- lead selenide PbSe4 (space group P21): DEVSIM on a coarser mesh, from AMSET on HSE06's bands on-state current of the ring oscillator's n-channel transistor 665 μA/μm, Ion of the ring oscillator's p-type transistor 608 μA/μm